Simulation summary

Calculations on Ce5CmP6 (space group C2/m) with r²SCAN+rVV10 yield a Cm–P nearest-neighbor distance of 2.91 Å and a shortest Ce–P bond length of 2.93 Å.
With r²SCAN+rVV10, we obtain for Ba3AsCl3 (space group Pm-3m) a formation energy per atom of -2.40 eV atom⁻¹.
Calculations on weberite-type Na2NiGaF7 with r²SCAN+U yield a stiffness coefficient c11 of 127 GPa, a stiffness coefficient c12 of 49.9 GPa, a stiffness coefficient c13 of 33.9 GPa, a stiffness coefficient c22 of 119 GPa, a stiffness coefficient c23 of 49.7 GPa and a stiffness coefficient c33 of 113 GPa.
With r2SCAN, we obtain for Rb2TlBiO4 (space group I-4) an electron band mass of 1.50 m0.
Calculations on K2AgNbO4 (space group I-4) with r²SCAN shifted to the HSE06 gap yield a direct absorption onset at α = 1 μm⁻¹ of 4.63 eV, a theoretical absorption edge offset above E_g of 1.10 eV, a direct absorption onset at α = 10 μm⁻¹ of 4.93 eV, a coefficient of direct absorption for 589 nm light of 0.00 per μm and an ideal solar cell efficiency for a 0.5 μm thick absorber with direct absorption only of 0.0 %.
Calculations on BaSrCu2As4 (space group Amm2) with r2SCAN yield a number of 5p electrons per barium atom in filled states of 6.0, an occupied Ba 5p band center relative to the Fermi level of -13.40 eV, a number of 3d electrons per copper atom in filled states of 9.7, an occupied Cu 3d band center relative to the Fermi level of -3.21 eV, a number of 4s electrons per arsenic atom in filled states of 1.8 and an occupied As 4s band center relative to the Fermi level of -10.88 eV.
Calculations on NaPuCl5 (space group C2/c) with r²SCAN+rVV10 yield a shortest Pu–Cl bond length of 2.60 Å and a shortest Na–Cl bond length of 2.81 Å.
Calculations on ScFePt6 (space group P4/mmm) with r2SCAN yield a partial DOS of Sc 3d states at E_F per eV and Sc atom of 0.20, a partial DOS of Fe 3d states at E_F per eV and Fe atom of 0.35 and a partial DOS of Pt 5d states at E_F per eV and Pt atom of 0.65.
With HSE06, we obtain for Fr2LaAgBr6 (space group Fm-3m) a theoretical electronic band gap of 4.54 eV.
With r2SCAN, we obtain for LaPtAg (space group Pnma) an optical reflectivity R at 450 nm of 42 %, an optical reflectivity R at 550 nm of 40 %, an optical reflectivity R at 633 nm of 47 % and an optical reflectivity R at 650 nm of 49 %.
With r2SCAN, we obtain for SrCdGa3 (space group I-4m2) a formation energy per atom of -0.43 eV atom⁻¹.
Calculations on walstromite (BaCa2Si3O9) with HSE06 yield a theoretical electronic band gap of 6.51 eV.
With r2SCAN, we obtain for LaCeSi (space group I4/mmm) an imaginary part of the interband dielectric function at 3 eV of 12 and an imaginary part of the interband dielectric function at 5 eV of 7.8.
Calculations on NaYbP2S6 (space group P-1) with r2SCAN yield a small-sphere absorption in water over the 400–700 nm range of 0.44 μm²/μm³ and a small-sphere absorption in water over the 700–1350 nm range of 2.0 μm²/μm³.
With r2SCAN, we obtain for CrFe3 (space group Cmmm) a width of the energy range where the principal components of Re ε differ in sign of 0.00 eV and an avg. Im ε_inter for λ from 800 to 2500 nm of 46.
With r2SCAN, we obtain for CaEu2Cu2O6 (space group C2/c) a stiffness coefficient c11 of 237 GPa, a stiffness coefficient c12 of 111 GPa, a stiffness coefficient c13 of 54.1 GPa, a stiffness coefficient c22 of 245 GPa, a stiffness coefficient c23 of 58.2 GPa and a stiffness coefficient c33 of 165 GPa.
With r²SCAN+rVV10 shifted to the HSE06 gap, we obtain for RaAc2MnS5 (space group I4/mcm) a refractive index for 589 nm light polarised normal to the c axis of 2.51 and an index of refraction for c-polarized light (589 nm) of 2.55.
Calculations on C5H12CuIN2S (space group P-1) with r²SCAN+rVV10 shifted to the HSE06 gap yield a direct absorption onset at α = 1 μm⁻¹ of 4.48 eV, a theoretical absorption edge offset above E_g of 0.21 eV, a direct absorption onset at α = 10 μm⁻¹ of 4.51 eV, a coefficient of direct absorption for 589 nm light of 0.00 per μm and an ideal solar cell efficiency for a 0.5 μm thick absorber with direct absorption only of 0.0 %.
With HSE06, we obtain for C12H4N2S2 (space group P-1) a theoretical electronic band gap of 1.00 eV.
Calculations on C11H12Cl2N2OS2 (space group P-1) with r²SCAN+rVV10 yield an electric field gradient V_zz at O of -15.1 ×10²¹ V/m², an O quadrupolar asymmetry parameter η_Q of 0.24, a magnitude of e²qQ/h at the O site of 9.32 MHz and a highest-frequency O NQR line of 2.76 MHz.
Calculations on Ni4PdIn (space group F-43m) with r2SCAN yield a formation energy per atom of -0.06 eV atom⁻¹.
Calculations on TaNb2Fe8Al (space group P3m1) with r2SCAN yield a size of the spin moment per tantalum atom with spin-orbit interaction included of 0.37 μ_B, a size of the spin moment per iron atom with spin-orbit interaction included of 2.41 μ_B and a net spin moment with SOC of 15.90 μB per formula unit.
With r²SCAN+rVV10, we obtain for PuBr2 (space group P-3m1) an optical reflectivity R at 450 nm of 10 %, an optical reflectivity R at 550 nm of 10 %, an optical reflectivity R at 633 nm of 16 % and an optical reflectivity R at 650 nm of 17 %.
With r²SCAN shifted to the HSE06 gap, we obtain for In4SnS8 (space group R3m) a theoretical absorption edge offset above E_g of 0.90 eV, a direct absorption onset at α = 10 μm⁻¹ of 3.35 eV, a coefficient of direct absorption for 589 nm light of 0.94 per μm and an ideal solar cell efficiency for a 0.5 μm thick absorber with direct absorption only of 17.5 %.
Calculations on SrIr4SnP2 (space group P4/mmm) with r2SCAN yield an avg. Im ε_inter for λ from 800 to 2500 nm of 23.
Calculations on Rb2SiH2F4 (space group C2/m) with r2SCAN yield a ratio of bulk to shear moduli (K/G) of 2.09, a longitudinal wave velocity of 3.49 km s⁻¹, a speed of sound (transverse waves) of 1.89 km s⁻¹, a v_m of 2.11 km s⁻¹, a Debye temperature (Θ_D) of 255 K and a κ_ph,min of 0.67 W/(m K).
With r2SCAN, we obtain for MnNi6As (space group P4/mmm) a L* value of 84, an a* (CIELAB colour) of -3, a b* value of 6 and a chroma in the CIE L*a*b* colour space of 7.
Calculations on Ca6ZnAl (space group I4/mmm) with r2SCAN yield a small-sphere absorption in water over the 400–700 nm range of 51 μm²/μm³ and a small-sphere absorption in water over the 700–1350 nm range of 5.1 μm²/μm³.
Calculations on Li2USe3 (space group C2/m) with HSE06 yield a theoretical minimum direct energy gap of 2.06 eV.
With r²SCAN+rVV10, we obtain for C24H40O2 (space group P-1) a stiffness coefficient c11 of 19.8 GPa, a stiffness coefficient c12 of 4.3 GPa, a stiffness coefficient c13 of 7.2 GPa, a stiffness coefficient c22 of 23.6 GPa, a stiffness coefficient c23 of 9.8 GPa and a stiffness coefficient c33 of 23.7 GPa.
With r²SCAN+U shifted to the HSE06 gap, we obtain for VSi2O6 (space group Pbca) a long-wavelength refractive index of 1.86, a high-frequency dielectric constant ε_∞ of 3.46, an index of refraction at 589 nm of 1.92, a zero-frequency electronic birefringence Δn(0) of 0.069, a 589 nm birefringence of 0.071 and a V-number of 13.
Calculations on Sr4SbAsO (space group I4mm) with r²SCAN+SOC yield a valence-band spin splitting of 0.00 meV and a spin-orbit-induced spin splitting in the conduction band of 0.00 meV.